DFT results

Crystal; Space group; System; Theory; Remark; Result
non-crystalline ZnSnO3; -; reaction Zn-O + H2O → Zn-OH + H-O of one molecule with one Zn-O bond, search over bonds of this kind, lowest result; r2SCAN+rVV10; "this method missed its lab check on reaction energies; a learned potential made the glass; the search is unsure in glasses with a metal; the attacked bond doesn't fully break"; E(product) − E(empty glass) − E(free molecule) -0.42 eV
α-cristobalite SiO2(101) with a single-silanol density of 4.9 nm⁻²; -; "band of the Si-O stretch of OH bonded to Si (mixed with the motion of the slab's own bonds; one mode per cell) at the reacting site before the step O-MoCl4* + H2S → O-MoCl3(SH)* + HCl (earlier: MoCl5 binds at O-H and loses Cl as HCl), A_cell = 1.6 nm²"; rev-vdW-DF2; such values missed their lab check in r2SCAN+rVV10; ω_harm 877 1/cm
transition state of the gas-phase ligand exchange Sc(Me-amd)3 + BH3 → ScH(Me-amd)2 + BH2N(C(CH3)(NCH3))(CH3); -; "singlet path, step 2 of 2; Me-amd: N,N'-dimethylacetamidinate"; ωB97X-D3(BJ); -; "r(B–N) for the bond made in the reaction 1.42 Å; B–N Mayer BO (bond made in the reaction) 1.27"
Co-Sn compound CoSn; P6/mmm; CoSn-type, (0001)[-12-10] shear, other stress components relaxed; r2SCAN; run without spin, though a magnetic state lies lower at the highest stress; "volumetric strain at a shear strain of 21% 2.2 %; volumetric strain at a shear strain of 24.5% 2.9 %; volumetric strain at a shear strain of 28% 3.5 %; volumetric strain at a shear strain of 31.5% 4.3 %; volumetric strain at a shear strain of 35% 4.9 %"
Ti3AlC(001)/monoclinic HfO2(001)/Ti3AlC(001); -; "C atom (bonded to 5 Ti at 2.00 to 2.11 Å; 2.0 Å from the defect's centre; 2.2 Å into the electrode from the electrode's other outer plane) at a Ti vacancy (4.1 Å into the electrode from the electrode's outer plane) in a stack"; r2SCAN ΔSCF; "atoms' shifts narrowly missed their lab check; one small model of the interface; the stack's own moments are left out"; "C 1s BE (vs. E_F, calibrated to one measured line) 281.59 eV; C 1s XPS chemical shift from the mean line of the electrode interior in the defect-free stack -0.39 eV"
V_O defect in amorphous In-Ga-Zn oxide, In/Ga/Zn = 3/2/1; -; 3-site average, 1 In + 2 Ga around O; HSE06; "a learned potential made the glass; not checked against measurements; the RPA puts such levels lower in energy; some of its traps are shallow in r2SCAN, and may ionise in a larger cell; at some sites another trap is over 1 eV lower"; transition level (+2/0) below E_c -0.56 eV
bare InP(110); -; etch step HF(g) → F (on 1 In) + H (on 1 P) (HF splitting its H-F bond, starting over In and P), 1.47 nm² cell; r2SCAN+rVV10; charges from the smooth valence density; "transition-state Bader charge summed over all atoms of the incoming gas -0.45 e; combined Bader charge of the atoms originally in the gas phase, with the products still adsorbed -1.14 e"
wurtzite AlN; P6_3mc; Ni interstitial defect, net charge +1, 1 unpaired e⁻, 1E20 defects/cc, free-carrier scattering omitted; PBEsol (partly with r2SCAN force constants) + T-matrix and Boltzmann transport; "the same calculation in r2SCAN missed its lab check on dopants that give free carriers; the defect's scattering is probably a little low; leaves out scattering by the defect's spin or reorientation; sensitive to a small gap between the defect's levels"; "300 K lattice thermal conductivity k_⊥c 103 W m-1 K-1; c-axis lattice thermal conductivity κ_L at room temperature 105 W m-1 K-1"
the aqueous cleavage of the B-O bond of BF2-OSi(OH)3 (a cluster model of borosilicate glass) by H2PO4⁻; -; 3 further explicit waters, etchant at 1 mol/L, an alternative to the lowest path found, associative path; ωB97M-V/SMD//B3LYP-D4; "this method missed its lab check; rough, as a constrained structure stands in for a saddle"; Δ‡G at 25 °C (greatest increase from the reactants or any preceding local minimum) 76.0 kJ mol⁻¹
HfZrO4; Pc; C on O's site next to Y on Zr's site, polar orthorhombic phase, Hf and Zr in alternate (001) planes, charge 0, spin 1/2, on the O site with 2 Hf and 1 Zr at a mean 2.11 Å, about C1 symmetry, nucleus: Hf with 6 O at 2.05 to 2.24 Å and 1 C at 2.17 Å, 2.17 Å from the atom with the most spin; PBEsol on HSE06 geometries; "this charge is never the stable one; the isotropic part lacks core polarization"; "isotropic hyperfine coupling constant of ¹⁷⁷Hf -12.1 MHz; dipolar ¹⁷⁷Hf hyperfine coupling constant T (A∥ = a_iso + 2T) -0.46 MHz"
hydroxylated wurtzite ZnO(10-10) with 3.0 terminal OH, 3.0 bridging OH and 3.0 H2O per nm²; -; "surface O atom (bonded to H and Zn, and to In of the adsorbate; donating an H bond to O; level with the adsorbate-free surface's top heavy atom) beside the adsorbed product of the step O-H* + InMe3 → O-InMe2* + CH4, θ = 0.75 nm⁻²"; r2SCAN+rVV10; the product may have lower forms; "d_O-H 0.98 Å; d_O-Zn 1.94 Å; O–In bond length to the adsorbate 2.14 Å; H···O distance of the donated hydrogen bond 1.81 Å"
B1 MgO; -; substitutional Cd on the Mg site, neutral charge state; r2SCAN + T-matrix; not checked against measurements; f_res,min from the phonon scattering phase shifts, sharp or broad resonance 4.4 THz
the gas-phase ligand exchange GaHF2 + SiH4 → GaH2F + SiH3F; -; -; r2SCAN-D4//ωB97X-D3(BJ); not checked against measurements; activation enthalpy at 298 K relative to the separated reactants on the singlet surface 11.6 kJ mol⁻¹
N_O substitutional defect near the SiO2/GaN interface, polar-face model; -; SiO2/GaN interface #1 (Ga-polar, (0001)), 5.8 Å on the amorphous SiO2 side, bonded to 2 Si; HSE06; "one site in one model; this method missed its lab check"; U_eff = E(q+1) + E(q−1) − 2E(q) at q = 0 2.24 eV
a-GaZnO (Ga:Zn = 1:5); -; "H atom (neighbours Zn at 1.65 Å (which has 2 O), Zn at 1.73 Å (3 O); nearest O at 2.56 and 2.79 Å) at an O vacancy holding one H (charge 0; as H on metal; the missing O was bonded to 1 Ga and 2 Zn; nearest metals Zn at 1.6 Å, Ga at 1.9 Å, Zn at 1.9 Å, Zn at 3.1 Å and Zn at 3.5 Å)"; HSE06 on r2SCAN geometries; "a learned potential made the glass; it may ionize in a larger cell; this form is never the stable one in HSE06"; s-orbital spin population in the atom's PAW sphere 0.032 electrons
the aqueous cleavage of the Si-O bond of Si(OH)3-OSi(OH)2F (a cluster model of SiO2) by HF2⁻; -; 3 further explicit waters, etchant at 1 mol/L, an alternative to the lowest path found, associative path; LC-ωPBE-D3(BJ)/SMD//B3LYP-D4; this method missed its lab check; Δ‡G at 25 °C (greatest increase from the reactants or any preceding local minimum) 52.8 kJ mol⁻¹